Calculated properties

r2SCAN+rVV10 predicts that UBr₄Cl in P1̄ has an E above hull of 2 meV/atom, an atomization energy per atom of 3.72 eV/atom, a calculated density of 4.87 g/cm^3 and a ΔEf with SOC of -1.534 eV/atom.

r2SCAN+rVV10 predicts that C₇H₅NO₅ in P1̄ has an EFG Vzz (N) of -2.35 ×10²¹ V/m², a N-site field-gradient asymmetry parameter of 0.15, an unsigned quadrupole coupling constant (QCC) of N of 1.16 MHz and a highest ν_NQR(N) of 0.912 MHz.

r2SCAN meta-GGA gives ordered TiGe₀.₁₂₅Si₀.₈₇₅ in P1̄ a single-crystal elastic constant C24 of 0.1 GPa, a single-crystal elastic constant C25 of 0.1 GPa, a single-crystal elastic constant C26 of 20.3 GPa, a single-crystal elastic constant C34 of 0.1 GPa, a single-crystal elastic constant C35 of -0.1 GPa and a single-crystal elastic constant C36 of -16.2 GPa.

r2SCAN meta-GGA gives YAgIn in P6₃/mmc a 5p-projected electron count per In site in the occupied bands of 2.6 and a band center ε_5p − EF of occupied In states of -2.10 eV.